First-principles data

CaH2O2, nanosheet, in-plane strain: +1.5%, biaxial by DFT (PBE) → thickness d from the bottommost to the topmost atom 4.180 angstrom, smallest first-neighbour distance of oxygen 0.970 angstrom, longest O–X distance (X = first-shell neighbor) 0.970 angstrom